First-principles data

Compound & Case & Functional & Remark & Result \\
\hline
low-cristobalite SiO2 (101) facet terminated by single silanols at 4.9/nm² & surface O atom (bonded to Si, and to Hf of the adsorbate; 0.4 Å below the adsorbate-free surface's top heavy atom) beside the adsorbed product of the step O-H* + HfCp(NMe2)3 → O-Hf(NMe2)3* + CpH, adsorption density 0.61 nm⁻² & r2SCAN ΔSCF on r2SCAN+rVV10 geometries & its lab check passed, but had no case like this; the product may have lower forms & BE(O 1s) relative to E_vac of the surface prior to adsorption (single-line experimental calibration) 536.38 eV; ΔBE(O 1s) vs. the substrate peak -1.59 eV; initial-state part of BE(O 1s) − BE(substrate O 1s) -0.93 eV; O 1s final-state shift vs. the substrate line -0.66 eV \\
monoclinic HfO2(-111) hydroxylated to 2.3 bridged and 2.3 terminal OH groups/nm² & O atom (in C4H10O3P; bonded to H and P; donating an H bond to O) of reacted BuPO3H2 (split into C4H10O3P (on Hf) and H (on O)), adsorption density 0.76 nm⁻² & PBEsol ΔSCF on r2SCAN+rVV10 geometries & its lab check passed, but had no case like this; other products may be lower & BE(O 1s) relative to E_vac of the surface prior to adsorption (single-line experimental calibration) 537.74 eV; ΔBE(O 1s) vs. the substrate peak 2.39 eV \\
hydroxylated α-Al2O3(0001) surface with 15.3 bridging OH groups per nm² & surface O atom (bonded to H and Al, and to Al of the adsorbate; accepting an H bond from O, donating an H bond to O; 0.4 Å above the adsorbate-free surface's top heavy atom) beside intact adsorbed AlMe, adsorption density 0.73 nm⁻² & r2SCAN ΔSCF on r2SCAN+rVV10 geometries & its lab check passed, but had no case like this; at best metastable, as a reacted form is lower; a bond of the surface opens & BE(O 1s) relative to E_vac of the surface prior to adsorption (single-line experimental calibration) 535.36 eV; ΔBE(O 1s) vs. the substrate peak 1.12 eV; initial-state part of BE(O 1s) − BE(substrate O 1s) 0.74 eV; O 1s final-state shift vs. the substrate line 0.38 eV \\
hydroxylated hexagonal La2O3(0001) (10.0 OH/nm²) & surface O atom (bonded to 2 La, and to Hf of the adsorbate; 0.2 Å below the adsorbate-free surface's top heavy atom; one of 2 alike) beside the adsorbed product of the step O-H* + O-Hf(NMe2)3* → (O)2Hf(NMe2)2* + HNMe2 (earlier: Hf(NMe2)4 binds at O-H and loses NMe2 as HNMe2), adsorption density 0.83 nm⁻² & r2SCAN ΔSCF on r2SCAN+rVV10 geometries & its lab check passed, but had no case like this; one of several forms of this termination; the surface is metastable, as it has a lower form; the product may have lower forms; a little less sure, as it converged slowly & BE(O 1s) relative to E_vac of the surface prior to adsorption (single-line experimental calibration) 532.53 eV \\
bare amorphous InGaZnO4 & O atom (bonded to C and Si, and to Zn of the surface) of intact adsorbed Si(OEt)4, coverage 0.86 per nm² & PBEsol ΔSCF on r2SCAN+rVV10 geometries & its lab check passed, but had no case like this; one small patch, and a learned potential made the glass; at best metastable, as a reacted form is lower & BE(O 1s) relative to E_vac of the surface prior to adsorption (single-line experimental calibration) 538.25 eV; ΔBE(O 1s) vs. the substrate peak 2.16 eV \\
TiN(001)/monoclinic HfO2(010)/TiN(001) capacitor with excess oxygen (3.7 atoms/nm²) & added O atom (bonded to 5 Ti at 2.10 to 2.24 Å; in the electrode's outer plane) at O on N's site (in the electrode's outer plane) in a stack & LAK ΔSCF on r2SCAN geometries & atoms' shifts narrowly missed their lab check; one small model of the interface; the oxide's binding energies are probably too high & EB(O 1s) relative to EF, calibrated to one measured peak 530.66 eV \\
clean m-ZrO2(-111) & surface O atom (bonded to 2 Zr, and to Si of the adsorbate; 0.1 Å above the adsorbate-free surface's top heavy atom) beside reacted SiMe3Cl (split into C3H9Si (on O) and Cl (on Zr)), adsorption density 0.75 nm⁻² & r2SCAN ΔSCF on r2SCAN+rVV10 geometries & its lab check passed, but had no case like this; other products may be lower & BE(O 1s) relative to E_vac of the surface prior to adsorption (single-line experimental calibration) 535.93 eV; ΔBE(O 1s) vs. the substrate peak 0.78 eV; initial-state part of BE(O 1s) − BE(substrate O 1s) 0.06 eV; O 1s final-state shift vs. the substrate line 0.72 eV \\
bare Mo(110) slab & O atom (in OH; bonded to H, and to 2 Mo of the surface) of reacted MeSO3H (split into CH3OS (on Mo), O (on Mo) and OH (on Mo)), adsorption density 0.89 nm⁻² & r2SCAN ΔSCF on r2SCAN+rVV10 geometries & its lab check passed, but had no case like this; other products may be lower & EB(O 1s) (EF = 0, calibrated to one experimental line) 531.34 eV \\
AlN(0001) with 75% NH2 and 25% NH3 on the top-layer Al sites & O atom (bonded to C and Al; accepting 2 H bonds from N) of intact adsorbed AlMe2(OiPr), adsorption density 1.00 nm⁻² & PBEsol ΔSCF on r2SCAN+rVV10 geometries & its lab check passed, but had no case like this; the slab has an unscreened polarization field; the slab's own field lowers the top's lines by roughly 0.55 eV against the substrate's & BE(O 1s) relative to E_vac of the surface prior to adsorption (single-line experimental calibration) 535.00 eV \\
bare Ru(0001) & O atom (in O3Ru; bonded to Ru, and to 2 Ru of the surface) of the adsorbed product of the step RuO4 → RuO3* + O*, coverage 0.99 per nm² & RPBE ΔSCF on r2SCAN+rVV10 geometries & its lab check passed, but had no case like this; the product may have lower forms & EB(O 1s) (EF = 0, calibrated to one experimental line) 529.98 eV \\